{"formula": "NiBi4", "sg": "P4/nbm", "case": "(100) surface, 13.0 Å film", "xc": "HSE06", "remark": "doubtful", "density of states within about 0.2 eV of the Fermi level [states/eV per atom]": 0.441}
{"formula": "Mg2Ni2Sc3(110) slab", "sg": "Cmmm, orthorhombic", "case": "3.6 Å film", "xc": "r2SCAN", "density of states within about 0.2 eV of the Fermi level [states/eV per atom]": 0.965, "spin polarisation near the Fermi level [%]": 26.12, "largest spin moment on one atom [μB]": 0.940}
{"formula": "CaO2Y2(100) slab", "sg": "I4/mmm, tetragonal", "case": "9.7 Å film", "xc": "r2SCAN", "remark": "doubtful", "density of states within about 0.2 eV of the Fermi level [states/eV per atom]": 0.591}
{"formula": "As6Sc5Ti(010) slab", "sg": "C2/m, monoclinic", "case": "5.7 Å film", "xc": "r2SCAN", "density of states within about 0.2 eV of the Fermi level [states/eV per atom]": 0.530}
{"formula": "Nb4W3", "case": "thin film exposing the (0001) face, about 13 Å thick ({111} on the underlying cubic axes), with Mo for the outermost W", "xc": "HSE06", "remark": "doubtful", "density of states within about 0.2 eV of the Fermi level [states/eV per atom]": 0.628}
{"formula": "Y2RhSi2", "sg": "C2/m", "case": "(010) surface, 6.3 Å film", "xc": "HSE06", "density of states within about 0.2 eV of the Fermi level [states/eV per atom]": 0.566}
{"formula": "CoFe7(100) slab", "sg": "I4/mmm, tetragonal", "case": "9.9 Å film", "xc": "r2SCAN", "density of states within about 0.2 eV of the Fermi level [states/eV per atom]": 0.722, "largest spin moment on one atom [μB]": 3.008}
{"formula": "Bi2LaSb2(001) slab", "sg": "Cmcm, orthorhombic", "case": "7.1 Å film", "xc": "LDA", "density of states within about 0.2 eV of the Fermi level [states/eV per atom]": 0.560}
{"formula": "Cu2Al3", "sg": "P-3m1", "xc": "HISS", "density of states within about 0.2 eV of the Fermi level [states/eV per atom]": 0.181}
{"formula": "Ti3Ge2", "sg": "P4/mbm", "case": "(100) surface, 10.1 Å film", "xc": "WC", "density of states within about 0.2 eV of the Fermi level [states/eV per atom]": 1.130}
{"formula": "GePd5PtSi2(010) slab", "sg": "Amm2, orthorhombic", "case": "5.6 Å film", "xc": "r²SCAN+SOC", "density of states within about 0.2 eV of the Fermi level [states/eV per atom]": 0.256}
{"formula": "Au2V3", "sg": "I4/mmm, tetragonal", "xc": "TM", "density of states within about 0.2 eV of the Fermi level [states/eV per atom]": 0.800}